DFT results

[rev-vdW-DF2] Cu2TeBr6 in R-3: average volume per atom = 28.2 Å3/atom
[MACE-MPA-0 (machine-learned potential)] BaCaCu8P4 in C2/m: average volume per atom = 16.8 Å3/atom
[GGA-PBEsol] Hf-Rh-Zn compound Hf2Rh2Zn in Immm, in the unit cell of Hf2Co2Zn: electronic DOS in a window of about ±0.2 eV centered on the Fermi energy = 0.748 states/eV per atom
[WC] Fe5Sn in Cmmm: electronic DOS in a window of about ±0.2 eV centered on the Fermi energy = 0.947 states/eV per atom, spin polarization near the Fermi level = -36.36 %, largest atomic spin magnetic moment = 2.550 μ_B